DFT results

GGA-PBEsol gives a neutral missing Al atom (v_Al) (site 2 of 3) in Al8CoZr2 (No. 123) (33-atom host supercell) a N(E) within ~0.4 eV of EF of 0.366 states/eV per atom.

GFN1-xTB (tight binding) predicts that γ-trititanium pentoxide has a N(E) within ~0.4 eV of EF of 1.609 states/eV per atom.

GGA-PBEsol gives the (10-10) surface of Sc2TiZn6 (P6/mmm) (6.4 Å film) a magnetization M of 0.00 μB/atom.

CAM-B3LYP gives a neutral H interstitial defect (H_i) in MoLa3O6 (No. 148) (40-atom host supercell) (remark: not the ground state) a theoretical max. energy gap near EF of 5.710 eV, a theoretical electronic gap between occupied and empty levels of 5.710 eV, a net spin magnetization integrated over the cell of 11 Bohr magnetons and a largest atomic spin magnetic moment of 2.079 Bohr magnetons.

HSE06 gives the (100) surface of Cd3S2Te (No. 44) (thickness t = 8.5 Å) a theoretical direct gap Eg,dir of 2.467 eV.

TM predicts that SnAg2STe2 (No. 8) (remark: doubtful: the k-points may have missed a band edge, or a crossing of bands) has a theoretical electronic gap between occupied and empty levels of 0.105 eV.

LDA predicts that IrMgP (No. 14) has a N(E) within ~0.4 eV of EF of 0.221 states/eV per atom.

HSE06 gives the (101) surface of Lu2Au2Sn (P42/mnm) (10.5 Å film) a N(E) within ~0.2 eV of EF of 0.375 states/eV per atom.

r2SCAN+SOC predicts that a neutral missing Ti atom (v_Ti) in W2TaTi (No. 99) (32-atom host supercell) has a N(E) within ~0.4 eV of EF of 0.977 states/eV per atom.

HSE06 predicts that a neutral missing Ta atom (v_Ta) in Mo3W2Ta3 (No. 166) (32-atom host supercell) has a N(E) within ~0.4 eV of EF of 0.544 states/eV per atom.

GGA-PBEsol gives neutral Zn on the Co site (Zn_Co) (next to 6 Co, 5 Si and 2 Zn) in ZnCo4Si3 (No. 146) (32-atom host supercell) a N(E) within ~0.4 eV of EF of 0.622 states/eV per atom, a spin polarization near the Fermi level of -18.39 %, a net spin magnetization integrated over the cell of 3.845 Bohr magnetons and a largest atomic spin magnetic moment of 0.389 Bohr magnetons.

r2SCAN+D3(BJ) predicts that a two-dimensional (2D) nanosheet of TiP2O6F2 (No. 164) (layer number N = 1) has a CBM depth below vacuum of 5.33 eV.

optB88-vdW gives a neutral missing Ba atom (v_Ba) in AuAgBa2As2 (No. 187) (24-atom host supercell) a N(E) within ~0.4 eV of EF of 0.380 states/eV per atom.

r²SCAN gives P on the Se site (P_Se) in CdI2-type tin(IV) selenide (1/18 substitution) (remark: doubtful: it includes the strain energy of another functional's geometry) a ΔE_sub of 2.15 eV.

GGA-PBEsol predicts that S on the Cl site (S_Cl) in AgScFr2Cl6 (No. 139) (1/18 substitution) has a net spin magnetization integrated over the cell of 1 Bohr magnetons and a largest atomic spin magnetic moment of 0.469 Bohr magnetons.

PBEsol+D3 gives Al3B2As5 (No. 44) a theoretical direct gap Eg,dir of 0.732 eV.

GGA-PBEsol predicts that the (001) surface of AlNi2P (No. 14) (thickness t = 7.8 Å) has a theoretical band gap of 0.00 eV.

HSE06 gives Ir4Mo11Ta (No. 1) (distant pair) a N(E) within ~0.4 eV of EF of 0.796 states/eV per atom.

r²SCAN predicts that C on the N site (C_N) (site 2 of 2) in Ga6N2PAs3 (No. 1) (1/4 substitution) has a N(E) within ~0.4 eV of EF of 0.121 states/eV per atom.

HSE06 predicts that the (11-20) surface of Be2HgZnTe4 (P3m1) (10.4 Å film) has a surface formation energy of 0.11 J m-2.

r²SCAN predicts that Cd2BaRb2Se4 (No. 12) has a formation energy per atom of -1.36 eV/atom.

PET-MAD-S 1.6+D3(BJ) (machine-learned potential) predicts that a two-dimensional (2D) nanosheet of Ga2RaBr6 (No. 146) (4 layers thick) has a cleaving energy of 0.21 J m-2.

MACE-MPA-0 (machine-learned potential) predicts that the (100) surface of SrMgZnGa2 (I-4m2) (6.5 Å film) has a surface formation energy of 0.78 J m-2.

RS-DDH predicts that SnTlBr3 (No. 161) has a theoretical max. energy gap near EF of 2.158 eV and a theoretical electronic gap between occupied and empty levels of 2.158 eV.

r²SCAN predicts that Lu on the Sn site (Lu_Sn) in A15 SnTa3 (1/8 substitution) has a N(E) within ~0.4 eV of EF of 0.878 states/eV per atom.

HSE06 predicts that Sc on the Y site (Sc_Y) (next to 12 Ni and 4 Y) in AgNi8Y3 (No. 160) (1/9 substitution) has a N(E) within ~0.4 eV of EF of 0.514 states/eV per atom.

HSE06 predicts that the (010) surface of Mo5V6Ti (No. 65) (thickness t = 12.9 Å) has a vacuum work function of 4.80 eV.

GGA-PBEsol predicts that a neutral C interstitial defect (C_i) in milotaite (PdSbSe) (24-atom supercell, referenced to the pure elements) has a ΔEf of 4.20 eV.

RS-DDH gives N on the O site (N_O) (site 3 of 4) in gadolinium molybdate (Gd2Mo3O12) (No. 113) (1/24 substitution) a theoretical electronic gap between occupied and empty levels of 3.149 eV, a net spin magnetization integrated over the cell of 29 Bohr magnetons and a largest atomic spin magnetic moment of 6.929 Bohr magnetons.

r²SCAN gives a neutral missing Ta atom (Va_Ta) (15-fold site) in V3Ta4 (No. 191) (28-atom simulation cell, V-rich chemical potentials) a ΔEf of 4.67 eV.

r2SCAN+rVV10 gives a two-dimensional (2D) nanosheet of gamma′-gallium(II) selenide (No. 166) (3 layers thick) a CBM depth below vacuum of 3.86 eV. In the lab, GaSe (phase not stated) shows an electron affinity of 3.35 eV.

r2SCAN+rVV10 predicts that Ga2GeTe (No. 122) has a conduction-band effective mass of 0.04 mₑ.